Calculated properties

formula, symmetry, case, functional, remark, result
CrIr3, P6_3/mmc, +1.5% strain applied along the [0001] axis, DFT (r2SCAN), doubtful, atomic orbital magnetic moment (most magnetic element) 0.072 Bohr magnetons; strain energy E_s 5.037 meV/atom; uniaxial normal stress (compression negative) 7.544 GPa
RhPtNiGa, F-43m, +0.75% (110) biaxial strain, DFT (PBEsol), -, atomic orbital magnetic moment (most magnetic element) 0.044 Bohr magnetons; strain energy E_s 1.518 meV/atom; direction-averaged in-plane stress σ_ip (positive for tension) 2.571 GPa
FeCo2Ni, I-4m2, -0.8% (001) biaxial strain, DFT (LDA), -, atomic orbital magnetic moment (most magnetic element) 0.053 Bohr magnetons; strain energy E_s 1.191 meV/atom; direction-averaged in-plane stress σ_ip (positive for tension) -2.335 GPa
BaMnAl6, P4/mmm, -, DFT (LDA), -, atomic orbital magnetic moment (most magnetic element) 0.036 Bohr magnetons; polycrystalline Poisson's ratio ν (Hill average) 0.277; polycrystalline P-wave velocity 5.607 km s⁻¹; transverse elastic wave velocity in the polycrystal 3.115 km s⁻¹; elastic-constant Debye temperature T_D 383.4 K
ScMnPd6, P4/mmm, -, DFT (LDA), -, atomic orbital magnetic moment (most magnetic element) 0.010 Bohr magnetons; polycrystalline Poisson's ratio ν (Hill average) 0.329; polycrystalline P-wave velocity 5.241 km s⁻¹; transverse elastic wave velocity in the polycrystal 2.648 km s⁻¹; elastic-constant Debye temperature T_D 363.9 K
MnCo2Al, Fm-3m, +1.5% biaxial strain in the (001) plane, DFT (LDA), -, atomic orbital magnetic moment (most magnetic element) 0.027 Bohr magnetons
Mn2FeCo, Imm2, -, DFT (r2SCAN), doubtful, atomic orbital magnetic moment (most magnetic element) 0.047 Bohr magnetons
Sc2FeCo3, R-3m, "(0001) in-plane biaxial strain of +1.6%, no out-of-plane cell relaxation", DFT (r2SCAN), doubtful, atomic orbital magnetic moment (most magnetic element) 0.038 Bohr magnetons; strain energy E_s 6.745 meV/atom; direction-averaged in-plane stress σ_ip (positive for tension) 4.650 GPa